First-principles data

rev-vdW-DF2 gives the surface step CH$_3$CC* + O* → CH$_2$CC* + OH* on the (110) face of molybdenum a C-H bond length in the transition state (breaking bond) of 1.52 Å, a H···O distance in the TS geometry (bond making) of 1.15 Å, a ν$_{imag}$ of the transition state (magnitude, slab frozen) of 1040 1/cm, a Q$_{ads}$^TS (Bader, net) of -2.10 e and a zero-point energy correction to the forward activation energy of -0.15 eV.

r²SCAN+rVV10 predicts that a substrate-free ZrO$_2$ film with a thickness of 6 cation layers, cut parallel to the (100) plane of the polar Pca21 crystal (polar axis c, with 1 NH3 taken up on each face per 26 Å² cell) (remark: not checked against measurements; sensitive to the arrangement of H; the k-mesh can miss a band edge) has an electron affinity from the bulk CBM, averaged over both surfaces of 2.31 eV.

r²SCAN-D4//ωB97X-D3(BJ) predicts that the gas-phase dissociative electron attachment e⁻ + Si(nBu)Cl3 → Si(nBu)Cl2⁻ + Cl (remark: not checked against measurements) has a thermochemical threshold at 0 K of 2.67 eV.

r²SCAN gives In on Si's site at the 30° Shockley partial in Si in Fd-3m (Burgers vector 1/6⟨112⟩, line along ⟨110⟩, glide plane (111), core structure: glide set, with its core atoms paired along the line, one defect per 15.4 Å of line) (remark: this method missed its lab check) a dislocation binding energy of the defect with charge -1, positive if attractive of 0.50 eV and a dislocation binding energy of the defect with charge 0, positive if attractive of 0.65 eV.